First-principles data

[RPBE//r2SCAN+rVV10] fluorinated (1̄11) facet of m-ZrO₂ carrying 18.0 F per square nanometre, reaction Zr* + CO(g) → Zr(CO)* at a top Zr atom (originally bonded to already come out onto the surface, 6.4 Å from its site, and has 6 F), 1.33 nm² supercell with the surface rebuilt (remark: not checked against measurements; a state may be metastable; the surface has many rebuilt forms, and lower ones may exist; the surface is metastable, as it has a lower form): reaction energy of the ligand's uptake = 0.34 eV
[HSE06 on r2SCAN geometries] amorphous InGaZnO₄ quenched at 3 K/ps, O atom (bonded to 3 In and 1 Zn; 3.68 Å from the defect) at interstitial H (charge +1; as a hydroxyl; nearest metals In at 2.5 Å, In at 2.7 Å, In at 2.7 Å, Zn at 2.7 Å and Ga at 2.7 Å) (remark: such values missed their lab check; a learned potential made the glass): electric quadrupole coupling constant C_Q of the O-17 nucleus = -2.58 MHz
[HSE06] rhombohedral MoS₂, Ni at an interstitial site (remark: a lower state may be missing; this method missed its lab check on levels): no-phonon line energy for electron trapping by the defect in charge state +1 = 0.82 eV, lattice reorganization energy λ (e⁻ capture, initial q = +1) = 0.16 eV, mean phonon energy of the q → q − 1 electron-capture transition with q = +1 = 39 meV, lower bound on the HR factor for electron capture at charge +1 = 4.1, classical energy barrier to non-radiative electron capture by the defect in charge state +1 = 0.69 eV, emission peak energy for radiative electron capture in charge state +1 = 0.66 eV
[scalar-relativistic PBE0] isolated neutral In–Hf atom pair, for the lowest-energy unrestricted determinant found (remark: unlike r2SCAN's): twice the total spin projection (2S_z) at 1.6 Å = 1
[RPBE//rev-vdW-DF2] Co(0001) with adsorbed CH₃CH₂C(O)CCHCHC (remark: the same calculation in rev-vdW-DF2 missed its lab check): reaction energy to form it from the gases CH₄, H₂O and H₂ = 9.73 eV
[DD-r2SCAN] quartz (SiO₂) (#154), missing O atom neighboring a P atom occupying a Si lattice site, μ_tot(q = +3) = 0 μB, μ_tot(q = +2) = 1 μB, q = +2 in a metastable atomic configuration (remark: it has rearranged away from the named sites; the pair isn't bound at some charges; an unsure charge correction; such values missed their lab check): vertical photoluminescence energy for electron capture at charge +3 = 3.10 eV, E_opt (vertical), electron photoionization to the conduction band from charge +2 = 7.94 eV, classical (Franck-Condon) emission energy for radiative hole capture at charge +2 = 2.64 eV, vertical photoionization energy for hole emission from charge state +3 = 7.48 eV
[harmonic transition-state theory on optB88-vdW//rev-vdW-DF2] elementary step CHOH* + * → CH* + OH* on Mo(111) (remark: the same calculation in rev-vdW-DF2 missed its lab check on barriers): log10 of the forward rate constant in s⁻¹ at 200 °C = 11.6, log10 of the forward rate constant in s⁻¹ at 300 °C = 11.9, log10 of the forward rate constant in s⁻¹ at 400 °C = 12.2, log10(k_rev/s⁻¹) at 300 °C, per site at unit coverages = -4.2
[LDA] polar orthorhombic (Pca21) ZrO2 with Al on 12.5% of the cation sites and Nb on 12.5% of the cation sites, stress-free, one quasi-random Zr24Al4Nb4O64 cell, single domain, axis 1 the long one and 3 along the polarization as counted from fluorite (remark: not checked against measurements): clamped-film piezoelectric coefficient d33,f along c = -4.76 pm/V
[HSE06 on r2SCAN geometries] amorphous In-Ga-Zn-O (In:Ga:Zn = 4:1:1), O atom (bonded to 4 In; 2.06 Å from the defect) at interstitial H (charge -1; as a hydroxyl; nearest metals Ga at 2.4 Å, In at 2.6 Å, In at 2.7 Å, In at 2.8 Å and In at 3.2 Å) (remark: such values missed their lab check; a learned potential made the glass; metals trap two of the electrons, and in HSE06 such forms are almost never as stable as charge +1; includes a lasting rearrangement of the glass): electric quadrupole coupling constant C_Q of the O-17 nucleus = -2.12 MHz
[r2SCAN-D4//ωB97X-D3(BJ)] polar dissociation of an isolated GaClBr₂ molecule to GaBr₂⁺ and Cl⁻ by electron impact (remark: not checked against measurements): thermochemical threshold E_th(0 K) = 8.37 eV
[PBEsol ΔSCF on r2SCAN+rVV10 geometries] O(2×2)/Ru(0001) surface with hcp-site O at 1/4 ML coverage, Cl atom (in Cl4Mo; bonded to Mo, and to Ru of the surface; one of 3 alike) of reacted MoCl5 (split into Cl4Mo (on Ru) and Cl (on Ru)), adsorbed at an areal density of 0.99/nm² (remark: not checked against measurements; other products may be lower): Cl 2p3/2 XPS chemical shift referenced to Cl bonded to H in the free HCl molecule after addition of the adsorbate-free surface's work function = -3.47 eV
[PBEsol ΔSCF on r2SCAN+rVV10 geometries] β-Si₃N₄(0001) surface with 6.0 NH₂ and 6.0 NH groups per nm², N atom (in Cl2H2NZr; bonded to 2 H and Zr) of the adsorbed product of the step N-ZrCl3* + NH3 → N-ZrCl2(NH2)* + HCl (earlier: ZrCl4 binds at N-H and loses Cl as HCl), adsorbed at an areal density of 0.67/nm² (remark: not checked against measurements; the product may have lower forms): ΔE_B(N 1s) relative to N bound to 3 H in NH₃(g) = -4.56 eV
[r²SCAN] Cl/Cu(110) at a coverage of 2.8 atoms/nm², recoil ejection of Cl from the surface, PKA: outermost Cl with 2 Cl–Cu bonds to the surface, direction: outward normal, cell: 0.72 nm², temperature: 0 K: mean length of its Cl-Cu bonds to the surface (before the kick) = 2.23 Å, Bader charge on the kicked Cl atom before the kick = -0.53 e, avg. Bader charge (bonded Cu neighbors, pre-kick) = 0.21 e
[transition-state theory on rev-vdW-DF2//r2SCAN+rVV10] pristine (100) surface of TiN, reaction triazole → C2H2N3* + H* (by N-H scission, on the surface's metal atoms; triazole = 1,2,4-triazole), surface cell area 1.16 nm², p = 10 Pa (remark: this method missed its lab check on sticking probabilities; with estimated vibrations): Arrhenius activation energy of the surface reaction starting from the adsorbed state at 250 °C = 0.90 eV, log10 of the rate constant from the adsorbed state in s⁻¹ at 250 °C = 4.2, log10 of the backward rate constant (s⁻¹) at 250 °C = -0.2, log10 γ (γ = reaction probability per collision) at 250 °C = -3.7
[r²SCAN] amorphous In-Ga-Zn-O (In:Ga:Zn = 5:1:6), Zn atom (bonded to 4 O at 1.90 to 2.06 Å) (the lower in coupling of 2 such), undefected host, quenched structure no. 2 (remark: such values missed their lab check; a learned potential made the glass): ⁶⁷Zn NQCC (C_Q) = -14.2 MHz, quadrupolar asymmetry = 0.45
[HSE06 ΔSCF on r2SCAN+rVV10 geometries] bare monoclinic HfO2(-111), surface Hf atom (bonded to 6 O, and to Cl of the adsorbate; 1.2 Å below the adsorbate-free surface's top heavy atom; one of 2 alike) beside the adsorbed product of the step HfCl3* → HfCl2* + Cl* (earlier: HfCl4 dissociates at its bond to Cl), coverage 0.76 per nm² (remark: its lab check passed, but had no case like this; the product may have lower forms; less sure for a transition metal in a compound): XPS chemical shift of Hf 4f7/2 from the substrate component = 0.19 eV